First-principles data

r²SCAN predicts that Ba3Bi2O8 [R-3m] has a field gradient Vzz (Bi) of -1.85 ×10²¹ V/m², a field gradient's asymmetry (Bi) of 0.00, a quadrupole coupling size (Bi) of 18.9 MHz and a highest NQR line (Bi) of 3.15 MHz.
HSE06 gives C15H12N4S [P-1] a calculated least direct gap of 3.33 eV and a calculated band gap with spin-orbit coupling of 3.30 eV.
r²SCAN gives RbEu(SO4)2 [C2/c] a net moment of 0.50 μB per atom.
HSE06 predicts that CsH [Pm-3m] has a calculated least direct gap of 3.65 eV and a calculated band gap with spin-orbit coupling of 3.64 eV. As measured, CsH (Fm-3m) has a band gap of 4.4 eV (at zero pressure).
r2SCAN with spin–orbit coupling predicts that C10H6O2N2F6 [P-1] has a valence spin splitting of 0.00 meV, a valence spin splitting coefficient α of 0.00 eV Å, a conduction spin splitting of 0.00 meV and a conduction spin splitting coefficient α of 0.00 eV Å.
r2SCAN+rVV10 gives KPbBeBr5 [C2/c] a field gradient Vzz (Be) of -0.03 ×10²¹ V/m², a field gradient's asymmetry (Be) of 0.56, a quadrupole coupling size (Be) of 0.038 MHz and a highest NQR line (Be) of 0.020 MHz.
r2SCAN+U predicts that LaCoF7 [P21/c] has an electrons per atom (filled shells, La 5d) of 0.8, a band centre from the valence band top (filled shells, La 5d) of -2.40 eV, an electrons per atom (filled shells, La 4f) of 0.2, a band centre from the valence band top (filled shells, La 4f) of -1.57 eV, an electrons per atom (filled shells, Co 3d) of 6.6 and a band centre from the valence band top (filled shells, Co 3d) of -3.49 eV.
r²SCAN predicts that Sm2Ta2O7Cl2 [C2/m] has a distance to the next valence band of 0.07 eV.